Simulation summary

At the SOGGA level, the (111) Ni2As surface [#225] (9.3 Å thick film) shows a WF of 4.74 eV.
According to MGGAC, the (001) IrBi2 surface [#12] (11.7 Å thick film) has a WF of 4.06 eV.
According to HSE03, the (110) Sc5Sb4S surface [#139] (11.4 Å thick film) has a WF of 3.95 eV.
According to GGA-PBEsol, the (001) surface of Fe3Co2 [I4/mmm] (14.1 Å film) has a WF of 4.05 eV.